Computed values

Calculations on an O atom (bonded to 1 Ga and 3 Zn; 3.72 Å from the defect) at an O vacancy holding two H (charge +2; as one H on metal and a hydroxyl; the missing O was bonded to 1 In and 2 Ga; nearest metals Ga at 1.7 Å, In at 2.2 Å, Ga at 2.5 Å, Zn at 3.0 Å and Ga at 3.5 Å) in amorphous InGaZnO4 with a low mass density of 5.53 g cm⁻³ with LAK on r2SCAN geometries (remark: such values missed their lab check; a learned potential made the glass) yield a quadrupole coupling C_Q of ¹⁷O of -1.13 MHz.